Computed values

1. Ag3SnSr4 (space group Pmm2): DFT (r2SCAN) formation energy -0.40 eV per atom
2. TiIrGe (space group P-6m2): LAK (remark: doubtful: it includes the strain energy of another functional's geometry) formation energy -0.72 eV per atom
3. YSi3 (space group I4/mmm): DFT (r2SCAN) formation energy -0.33 eV per atom
4. C3MoTaTi2 (space group P-1), P-1 configuration, 80% heteroatomic pairs: hybrid DFT (HSE06) (remark: doubtful: it includes the strain energy of another functional's geometry) formation energy -0.74 eV per atom
5. Sr2MgGa3 (space group Cm): MACE-MPA-0 (machine-learned potential) formation energy -0.40 eV per atom
6. CoNb2Ru7 (space group P3m1): hybrid DFT (HSE06) (remark: doubtful) formation energy 0.06 eV per atom
7. Ni3Au (space group I4/mmm): hybrid DFT (HSE06) (remark: doubtful: it includes the strain energy of another functional's geometry) formation energy -0.01 eV per atom
8. Al2LaPt (space group Cmcm): DFT-PBEsol formation energy -0.90 eV per atom